| Compound | Symmetry | Theory | Shear modulus [GPa] | E [GPa] |
|---|---|---|---|---|
| acanthite disilver sulfide | - | DFT-LDA | 11 | 30 |
| BaPd$_{2}$Se$_{4}$ | P2$_{1}$/m, monoclinic | r2SCAN meta-GGA | 17 | 44 |
| LiO$_{4}$SiV | Pnma, orthorhombic | r²SCAN+U | 78 | 197 |
| AlAsGaP | Pmm2, orthorhombic | r²SCAN+rVV10 | 50 | 125 |
| double perovskite Cl$_{6}$Cs$_{2}$LiLu | - | r2SCAN meta-GGA | 13 | 32 |
| AsO$_{3}$Sc | P2$_{1}$/m, monoclinic | r2SCAN meta-GGA | 14 | 35 |
| Rh$_{48}$VW$_{23}$ | Pm, monoclinic | r2SCAN meta-GGA | 149 | 384 |
| Cu$_{2}$OTi$_{3}$ | P4$_{1}$32, cubic | DFT (PBEsol) | 91 | 233 |
| GeRhSc | P$\bar{6}$2m, hexagonal | r2SCAN meta-GGA | 79 | 202 |
| Dy$_{2}$NbO$_{7}$Sc | Imma, orthorhombic | r2SCAN meta-GGA | 100 | 254 |
| CaHf3N4 | Cmmm | r2SCAN meta-GGA | 176 | 423 |
| CaCdGa | C2/m, monoclinic | r²SCAN+rVV10 | 35 | 85 |
| β-barium tetraborate | - | r2SCAN meta-GGA | 127 | 307 |
| TiS | P-6m2 | r²SCAN+rVV10 | 110 | 265 |
| ScIr2Ga7 | I4/mmm | r²SCAN+rVV10 | 46 | 122 |
| B$_{2}$CoO$_{6}$Sn | R$\bar{3}$, rhombohedral | r²SCAN+U | 82 | 213 |